Computed values

formula & system & functional & d(In–As) for the bond to the leaving group [Å] & new-bond length d(In–F) [Å] & angle of the new bond relative to the bond to the leaving group [deg] \\
\hline
second intermediate state on the reaction path for In–As bond rupture by HF in water-solvated In(OH)$_2$(H$_2$O)-AsH$_2$ (cluster model for InAs) & 1 further explicit water, etchant at 1 mol/L, a path on which the metal first binds the new group; at this point: with the bond whole and a new group other than water on the metal & B3LYP-D4/C-PCM & 2.674 & 2.102 & 95 \\